Li3TeF (space group Pm-3m) was studied in HSE, where its computed E_g^dir equals 3.58 eV.

Within HSE, O23 P6 Sb2 Te1 (space group R-3, no. 148) is found to have a computed E_g^dir of 3.29 eV and a computed band gap in the presence of spin-orbit coupling of 3.10 eV.

PbGaF7 (space group C2/m) was studied in HSE, where its computed E_g^dir equals 3.80 eV.

Within HSE, B3 Mg1 Si1 (space group P-3m1, no. 164) is found to have a computed E_g^dir of 2.32 eV.

Within HSE, Ag1 Cs1 Hf1 S3 (space group P21/m, no. 11) is found to have a computed E_g^dir of 1.96 eV, a computed band gap in the presence of spin-orbit coupling of 1.90 eV, a density of 5.43 g/cm³ and an E_hull (compound itself excluded from the hull) of -4 meV atom⁻¹.

Within r²SCAN, Ba4 Ge1 Se2 (space group I-42d, no. 122) (non-spin-polarized) is found to have a computed E_g^dir of 0.80 eV.

BaThP2 (space group R-3m) was studied in HSE, where its computed E_g^dir equals 0.97 eV, its computed band gap in the presence of spin-orbit coupling equals 0.70 eV, its density equals 6.03 g/cm³ and its E_hull (compound itself excluded from the hull) equals -41 meV atom⁻¹.

Within HSE, O7 Rb2 Zn6 (space group Pnnm, no. 58) is found to have a computed E_g^dir of 2.62 eV and a computed band gap in the presence of spin-orbit coupling of 2.62 eV.

Bi10 Cu1 La1 O28 Ta4 (space group P1, no. 1) was studied in HSEsol, where its computed E_g^dir equals 1.25 eV, its computed band gap in the presence of spin-orbit coupling equals 1.19 eV, its density equals 9.21 g/cm³ and its E_hull (compound itself excluded from the hull) equals 64 meV atom⁻¹.

Measurements on AlP (cubic, F-43m) find a smallest direct gap of 3.6 eV (4.2 K, at Γ point). Within HSE, aluminum monophosphide (AlP) (space group P2/m, no. 10) is found to have a computed E_g^dir of 2.06 eV.

dichlorodioxomolybdenum(VI) (MoO2Cl2) (space group Fmm2, no. 42) was studied in HSE, where its computed E_g^dir equals 3.36 eV and its computed band gap in the presence of spin-orbit coupling equals 3.26 eV.

Within HSE, Ga2SbP (space group I-42d) is found to have a computed E_g^dir of 1.71 eV and a computed band gap in the presence of spin-orbit coupling of 1.51 eV.

Within HSE, yttrium thiophosphate (YPS4) (space group I41/acd, no. 142) is found to have a computed E_g^dir of 3.26 eV and a computed band gap in the presence of spin-orbit coupling of 3.23 eV.

scheelite-type gadolinium(III) arsenate was studied in HSE, where its computed E_g^dir equals 6.09 eV.

Within HSE, Al4 Cd4 Li1 Na3 P8 (space group P1, no. 1) is found to have a computed E_g^dir of 2.24 eV.

Within HSE, Ca2 O5 Sc2 (space group R-3m, no. 166) is found to have a computed E_g^dir of 6.15 eV.